[r2SCAN] cubic Mg3GaN (Pm-3m): volume = 15.4 Å³ per atom
[r2SCAN+rVV10] monoclinic CsV6Sb6 (C2/m): net magnetic moment = 0.01 μB per atom
[r2SCAN, for its lowest face] Ta28O33 (P4/mmm): surface energy = 0.26 J/m², work function = 3.51 eV
[r2SCAN] RhPdAuIn2 (Cmmm), (511) surface (remark: on (511), next to Au and Rh): energy of H2's fragments side by side in r2SCAN = -0.62 eV